PBEsol on HSE06 geometries predicts that C on O's site next to Mg on Zr's site in monoclinic ZrO2 (space group P21/c) (charge +1, spin 1/2, on the O site with 3 Zr at a mean 2.09 Å, about C1 symmetry, nucleus: Zr with 7 O at 2.05 to 2.30 Å, 3.0 Å from the atom with the most spin) (remark: this charge is never the stable one; the isotropic part lacks core polarization) has a b(⁹¹Zr) (axial hf coupling, A∥ = a + 2b) of -3.75 MHz.